Simulation summary

Si(111)(2×2) + 11.7 I/nm², adsorbed on the bare adatom–rest-atom surface, removal of one surface atom as SiI3(g), 1.53 nm² surface cell; r²SCAN+rVV10 (remark: not checked against measurements; a rebuilt layer, which a real surface needn't reach; an upper bound); ΔE_removal at the most favorable site found, with any ligands drawn from the surface 1.15 eV
O/ZrN(100) with 14.3 O atoms nm⁻² adsorbed on the originally clean surface, removal of one surface atom as Zr(g), 0.84 nm² surface cell; RPBE//r²SCAN+rVV10 (remark: not checked against measurements; a rebuilt layer, which a real surface needn't reach; an upper bound; the slab may be too thin); ΔE_removal at the most favorable site found, with any ligands drawn from the surface 10.50 eV